formula	space group	method	remark	result
FeNi₆	R-3m	r2SCAN meta-GGA	-	formation energy 0.0 eV/atom
LiNaSe	Cmme	DFT (PBEsol)	-	formation energy -1.0 eV/atom
CS2	P42/mnm	rVV10	doubtful	hole mass (harmonic mean over directions) 1.073 m_e
AuH₂RbS₂	Pm	SevenNet-l3i5+D3(BJ) (machine-learned potential)	doubtful: it relaxed to a cell whose proportions differ from the given one's by over 8%	bulk modulus 15 GPa